Ca5Y7Al16Cr2Si2O48 [P1] was studied in r²SCAN+U, where its 4d orbital population per Y atom (occupied states) equals 1.1, its DOS-weighted average of E − E_VBM over occupied Y 4d states equals -3.01 eV, its 3p orbital population per Al atom (occupied states) equals 0.7, its DOS-weighted average of E − E_VBM over occupied Al 3p states equals -3.68 eV, its 3d orbital population per Cr atom (occupied states) equals 3.9 and its DOS-weighted average of E − E_VBM over occupied Cr 3d states equals -3.57 eV. the lanthanum chromium sulfide LaCrS3 [#62] was studied in r2SCAN, where its splitting between the top valence band and the next same-spin band equals 0.12 eV.